First-principles data

At the ωB97M-V//ωB97X-D3(BJ) level, the gas-phase ligand exchange W(CH3)6 + AlCl3 → W(CH3)5Cl + Al(CH3)Cl2 (remark: not checked against measurements) shows a 298 K reaction enthalpy of -15.8 kJ/mol, a Gibbs free energy of reaction at 100 °C and 1 bar of -23.0 kJ/mol, a Gibbs free energy of reaction at 200 °C and 1 bar of -24.4 kJ/mol, a Gibbs free energy of reaction at 300 °C and 1 bar of -25.7 kJ/mol and a Gibbs free energy of reaction at 400 °C and 1 bar of -26.9 kJ/mol.
At the r2SCAN-D4//ωB97X-D3(BJ) level, the exchange reaction TaI5(g) + BCl3(g) → TaClI4(g) + BCl2I(g) (remark: not checked against measurements) shows a 298 K reaction enthalpy of 8.1 kJ/mol.